First-principles data

Calculations on the gas-phase dissociation B(vinyl) → B + C2H3 with B2GP-PLYP-D3(BJ)//ωB97X-D3(BJ) (remark: not checked against measurements) yield a bond dissociation energy at 0 K of 4.21 eV.
Calculations on the reaction AcOH → C2H3O2* + H* (by C-H scission; AcOH = acetic acid) on bare Ru(0001) surface (slab cell with a surface area of 1.01 nm²) with rev-vdW-DF2//r²SCAN+rVV10 (remark: r2SCAN+rVV10 missed its lab check on barriers) yield a transition-state energy relative to the adsorbed state of 0.51 eV and an ETS − E(separated reactants) of -0.41 eV.
Calculations on Al at the Σ9 (221)[1-10] symmetric tilt grain boundary in fcc Rh (substituting for Rh, 4.62 solute atoms per nm²) with PBEsol + Landauer transport (remark: the same calculation in r2SCAN missed its lab check on pure metals' clean boundaries; may not be converged) yield a ΔRA relative to the clean boundary of 0.269 fΩ m², an areal resistance of 0.676 fΩ m², a 1 − T̄ (T̄ = mean electron transmission probability) of 60.2 % and a Landauer conductance per unit area of 0.8913 ×10¹⁵ S/m².
With r²SCAN+rVV10, we obtain for the reaction Cl* + H* → HCl(g) (recombinative desorption) at the two atoms of one dimer (Si-Cl and Si-H) on otherwise adsorbate-free Si0.75Ge0.25(001) 2×1 surface, epitaxially strained to Si (−1.0%) (lateral cell area of 2.36 nm²) (remark: one random arrangement of the alloy) a zero-point vibrational contribution to the energy of reaction to the separated products of -0.08 eV.
With r²SCAN, we obtain for an O atom (bonded to 2 In and 1 Ga; 2.86 Å from the defect) at interstitial H (charge -1; as H on metal; nearest metals Ga at 1.6 Å, In at 2.0 Å, Ga at 2.9 Å, Ga at 3.1 Å and Ga at 3.1 Å) in amorphous InGaZnO4 with a low mass density of 5.24 g cm⁻³ (remark: such values missed their lab check; a learned potential made the glass; usually not the lowest form at this charge) a C_Q (e²qQ/h) of ¹⁷O of 4.30 MHz and an electric field gradient asymmetry parameter of 0.74.
Calculations on an N vacancy near the interface of SiO2 on the polar faces of GaN (1.3 Å into GaN from interface 1, Ga-polarity (0001) face of GaN touching SiO2, 4 bonds to Ga) with HSE (remark: one site in one model; the defect moves or rebonds away from this site; includes a wider rearrangement of the stack; this method missed its lab check; includes rebonding) yield a vertical charge transition level above the GaN VBM (charge 0 → -1) of 3.84 eV, an E_relax after vertical transition (0 → -1) of 0.81 eV, a vertical charge transition level above the GaN VBM (charge -1 → 0) of 2.03 eV, an E_relax after vertical transition (-1 → 0) of 0.99 eV and a configuration coordinate displacement ΔQ for the 0/-1 transition of 3.6 amu^½ Å.
With PBEsol ΔSCF on HSE06 geometries, we obtain for a Si atom (bonded to 4 O at 1.62 to 1.63 Å; 4.1 Å into the amorphous SiO2 from the interface) in a stack of SiO2 on Si0.75Ge0.25(001) strained to Si (remark: atoms' shifts narrowly missed their lab check; one small model of the interface; the alloy is an ordered stand-in; the frozen core made Si's shifts 12% too large in test molecules; includes this model's interface dipole) a silicon 2p binding energy minus its average over the interior of the Si0.75Ge0.25 of 4.12 eV, an initial-state shift ΔEB of the Si 2p level relative to its mean in the interior of the Si0.75Ge0.25 of 1.78 eV and a final-state term of ΔEB(Si 2p) relative to the mean line in the Si0.75Ge0.25 interior of 2.34 eV.
Calculations on the reaction C4H7O* + H2O → butanal + OH* at a full inhibitor layer of butanal (bound by butanal → C4H7O* + ½ H2; 4.0 per nm²) on bare W(110) surface (slab cell with a surface area of 1.48 nm²) with r²SCAN+rVV10 (remark: this method missed its lab check on layers' densities and losses; a higher saddle may lie on the way) yield a transition-state energy relative to the adsorbed state of 1.45 eV and an ETS − E(separated reactants) of 0.64 eV.
Calculations on the reaction Mn(CH3)* + Cl* → Mn vacancy + MnCl(CH3)(g) at a top Mn atom (originally bonded to 5 Cl) on (10-14) surface of MnCl2 (A = 1.58 nm² per surface cell) with rev-vdW-DF2//r²SCAN+rVV10 (remark: not checked against measurements) yield a desorption energy of the volatile etch product of 1.75 eV.
Calculations on the etch step (*N)3Si(NH2) + HF(g) + HF(g) → (*N)2SiF(NH2) + *NH + HF(g) (HF breaking the Si-N back bond, with a second HF as the proton's relay) on NH2/NH-terminated β-Si3N4(10-10) (4.5 NH2/nm², 4.5 NH/nm²) (1.32 nm² slab model) with RPBE//r²SCAN+rVV10 (remark: r2SCAN+rVV10 missed its lab check on barriers; a higher saddle may lie on the way; a lower path may exist; the saddle covers only a later part of the step; the saddle covers only part of the step) yield an energy barrier for the back reaction from the adsorbed product complex of 1.40 eV.
Calculations on bond scission in Ta(NH2)F2* to give TaF2* and NH2* on the N-terminated ε-TaN(10-11) slab with harmonic transition-state theory on RPBE//rev-vdW-DF2 yield a log10 kf(200 °C) in s⁻¹ of 7.1, a log10 kf(300 °C) in s⁻¹ of 8.1, a log10 kf(400 °C) in s⁻¹ of 8.8 and a log10 of the reverse reaction rate per site in s⁻¹ at unit coverages and 300 °C of 5.8.
With HSE06 on r²SCAN+rVV10 geometries, we obtain for ZrO2 (polar orthorhombic Pca2₁) doped with Gd on 6.25% of the cation sublattice and charge-balanced by vacancies on 1.56% of O sites (Zr30Gd2O63 SQS (one configuration), (001) film strained biaxially by +1%, collective polarization reversal with role reversal of polar and spacer layers) (remark: not checked against measurements) an activation barrier for ferroelectric switching of 21.6 meV per formula unit.